Computed values

## thermal ALD of IrSi on Si-terminated IrSi(011) (axes b < a < c) from Ir(C2H4)2Cp, then SiH3Cl, doses: 10 Pa for 2 s then 100 Pa for 10 s, with 5 s purges
a mean-field microkinetic model on r2SCAN+rVV10//rev-vdW-DF2 (worse than guessing on published processes) results
remark: this model missed its lab check; growth from the precursor alone may be false; the model has no sink for the precursor's carbon, so any that stays limits growth; some by-products' volatility is assumed; no growth of IrSi, with solid SiC favoured; that may be false, as this functional puts deposition too far uphill
net Ir growth per cycle (300 °C): 0.00 atoms/nm²
net Si growth per cycle (300 °C): 0.00 atoms/nm²

## thermal ALD of Ir on Ir(111) from Ir(CH2CHCH2)3, then O2, then H2, doses: 10 Pa for 2 s then 100 Pa for 10 s then 100 Pa for 10 s, with 5 s purges
a mean-field microkinetic model on RPBE//rev-vdW-DF2 (worse than guessing on published processes) results
remark: this model missed its lab check; the precursor already loosens a ligand as it lands; the model has no sink for the precursor's carbon, so any that stays limits growth; etching; that may be false, as this functional puts deposition too far uphill; etching may be this functional's error
net Ir growth per cycle (100 °C): -40 atoms/nm²
net Ir growth per cycle (200 °C): -1300 atoms/nm²
net Ir growth per cycle (300 °C): -12000 atoms/nm²
net Ir growth per cycle (400 °C): -49000 atoms/nm²